HSE06 gives Zn3Se2Te (P6_3mc) a calculated band gap of 1.56 eV.
PBEsol predicts that a (100) slab of intermetallic Ag7Cu2 (P-1) (19.2 Å thick film) has a calculated band gap of 0.00 eV.
SOGGA predicts that a substitutional W impurity at the Zr site (16-fold site) in zirconium copper nitride (Zr4CuN2) (P2_1/m) (1 of 16 replaced) has a density of states within about 0.4 eV of the Fermi level of 0.465 states/eV per atom.
MVS gives the (101) surface of Ag2In2Sn (P4/mbm) (9.1 Å film) a work function of 4.11 eV.
HSEsol+SOC predicts that a (10-10) slab of intermetallic ScZrIn (P6_3/mmc) (8.6 Å thick film) (remark: doubtful: the cells may differ in a second way, such as a distortion that only some of them made, so their differences needn't come from the stated change) has a density of states within about 0.2 eV of the Fermi level of 0.782 states/eV per atom.
r2SCAN predicts that Mg8Pd2Sn3 (Cmmm) has a formation energy of -0.28 eV/atom.
PBEsol gives barium lanthanum oxide (Ba2LaO3) (Immm) a density of states within about 0.2 eV of the Fermi level of 0.263 states/eV per atom.
PET-OMat-S (machine-learned potential) gives intermetallic CuNiCo6Al4 (I4/mmm) a volume of 11.4 Å³/atom.
HSE06 gives the (010) surface of YAlN2 (Pna21) (3.5 Å film) a surface energy of 1.31 J/m2.
sX-LDA gives a (001) slab of cesium indium bromide (CsInBr2) (C2/c) (6.7 Å thick film) a calculated band gap of 2.66 eV.
PBEsol gives a neutral vacancy on the Pd sublattice (next to 3 Au and 9 Pd) in intermetallic ZrPd6Au2 (C2/m) (supercell size: 36 atoms) a density of states within about 0.4 eV of the Fermi level of 0.578 states/eV per atom.
r2SCAN+D3(BJ) predicts that Zr2SOH2Br2 (Pm) has a volume of 17.1 Å³/atom.
r2SCAN predicts that a neutral vacancy on the Mo sublattice (site 1 of 2) in tantalum molybdenum rhenium selenide (TaMo2ReSe8) (Pmm2) (supercell size: 24 atoms) (remark: doubtful) has a net spin moment of the cell of 1.334 μB.
r2SCAN predicts that intermetallic Ca3Mg4La (P4/mmm) has a calculated band gap of 0.00 eV.
HLE17 predicts that the (100) surface of Hf2Co2Au (P4/mbm) (3.5 Å film) (remark: doubtful) has a spin polarisation near the Fermi level of -7.57 %.
vdW-DF3-opt1 predicts that intermetallic La3Pt2 (R-3) has a density of states within about 0.4 eV of the Fermi level of 0.970 states/eV per atom.
SOGGA gives a (100) slab of intermetallic MoAl (P4/nmm) (9.6 Å thick film) a work function of 4.09 eV.
r2SCAN+SOC predicts that intermetallic Ba5Ca (Amm2) (remark: doubtful: it includes the strain energy of another functional's geometry) has a formation energy of 0.04 eV/atom.
HSE06 gives neutral Pb on the Te site (site 3 of 3) in Pb3Zn2S2Te3 (Cm) (30-site supercell, all Δμ = 0 relative to the elemental phases) a formation energy of 2.07 eV.
PET-OMat-S (machine-learned potential) gives a substitutional Sc impurity at the Mo site in ordered W0.5Mo0.5STe (P2_1/m) (1 of 4 replaced) (remark: doubtful: it includes the strain energy of another functional's geometry) a substitution energy of -1.10 eV.
LDA predicts that a substitutional Pb impurity at the Al site (site 2 of 5) in intermetallic La2AuAl7 (P4mm) (1 of 28 replaced) has a density of states within about 0.4 eV of the Fermi level of 0.432 states/eV per atom.
r2SCAN gives neutral Ru on the Cu site in strontium ruthenium copper oxide (SrRuCuO5) (C2/c) (supercell size: 32 atoms) a density of states within about 0.4 eV of the Fermi level of 0.644 states/eV per atom.
PBEsol predicts that the (001) surface of LaPtGa2 (Cmcm) (8.6 Å film) has a work function of 3.94 eV.
r2SCAN gives BiSbV2O8 (Pnc2) a formation energy of -2.10 eV/atom.
mBEEF gives Sn2TiTe5Se (Cm) a density of states within about 0.4 eV of the Fermi level of 0.629 states/eV per atom.
MS1 gives a (11-20) slab of ordered PbSe0.4Te0.6 (R-3m) (8.9 Å thick film) an ionization energy of 4.74 eV.
PBEsol gives Bi substituting for S (site 1 of 5) in a sheet of TiSn4S5Se5 (1 in 10) (remark: doubtful: it relaxed to a cell whose proportions differ from the given one's by over 8%) a net spin moment of the cell of 0.313 μB and a largest spin moment on one atom of 0.048 μB.
PBEsol predicts that a substitutional Cd impurity at the Ag site (site 2 of 2) in Ag3NbSe2Te2 (Cmm2) (1 of 12 replaced) has a net spin moment of the cell of 1 μB and a largest spin moment on one atom of 0.283 μB.
TASK gives the (10-10) surface of NbMoSi (P-62m) (6.0 Å film) a work function of 3.95 eV.
HSE06 gives a (110) slab of intermetallic YZrCo2 (P4/mmm) (6.8 Å thick film) (remark: doubtful) a largest spin moment on one atom of 1.662 μB.
r2SCAN gives a neutral O vacancy (site 3 of 6) in MgGaAlO4 (Cm) (28-atom cell) a mean outward shift of the defect site's first shell of neighbours of -0.060 Å and a largest shift of a host atom of 0.564 Å.
Measurements on AlP (F-43m) find a formation enthalpy of -39.8 kcal/mol (298 K). PET-OMAD-S+D3(BJ) (machine-learned potential) gives wurtzite aluminum phosphide a formation energy of -0.51 eV/atom.